Computed values

[HSE] Tb3Cu3Sb4 (I-43d) (remark: 4f levels left out): calculated band gap E_g = 0.58 eV
[r2SCAN+rVV10] SnGa2CdP4 (I-42m, #121), (103) surface plane: ionisation energy = 5.26 eV
[r2SCAN+rVV10] OsAs2P2 (P21/c, #14): shear elastic modulus = 107 GPa, modulus of elasticity = 262 GPa
[r²SCAN] LaSrC4 (Imma, #74), (010) surface plane: surface energy = 0.53 J m-2